{"formula": "hexagonal La2O3", "sg": "P-3m1, trigonal", "case": "Zr–O defect pair (Zr_La–O_i), charge 0, spin 1/2, about Cs symmetry, nucleus: La with 7 O at 2.37 to 2.71 Å, 2.55 Å from the atom with the most spin, mean of 2 alike", "xc": "DD-PBE0 on HSE06 geometries", "remark": "this charge is never the stable one; the isotropic part lacks core polarization", "A_iso(¹³⁹La) [MHz]": -11.1, "anisotropic ¹³⁹La hyperfine coupling constant b (A∥ = a + 2b) [MHz]": 1.16}